Simulation summary

According to r2SCAN meta-GGA, Sc2C3N6 [C2/m] has a mean bond length at the Sc site for 7-fold coordination of 2.293 Å.